With r2SCAN+rVV10, we obtain for the reaction Ge-O-H* + AlMe3 → Ge-O-AlMe2* + CH4 (next cycle's ligand exchange; following O-H* + GeCl4 → O-GeCl3* + HCl and then O-GeCl3* + H2O → O-GeCl2(OH)* + HCl and then O-GeCl2(OH)* + H2O → O-GeCl(OH)2* + HCl and then O-GeCl(OH)2* + H2O → O-Ge(OH)3* + HCl; the grafted Ge is bonded to one O of the surface) on low-cristobalite SiO2(101) carrying 4.9 single (Q³) SiOH groups per 100 Å² (cell area 1.63 nm²) a highest occupied level of the slab relative to the vacuum level after the reaction and removal of any gaseous product of -7.02 eV, a post-reaction slab LUMO (vs. vacuum, any volatile product removed) of -1.63 eV and a Δμ⊥ per cell after the step vs. the surface before it (positive outward, any gas product removed) of 0.05 e Å.